Cl on O's site in amorphous In-Ga oxide (In:Ga = 1:1), at an O site originally bonded to Ga at 1.88 Å, Ga at 1.90 Å, In at 2.18 Å; HISS (remark: a learned potential made the glass; not checked against measurements; one site in one model; may include the glass's own relaxation); (+1/-1) defect level below the bottom of the conduction band -0.47 eV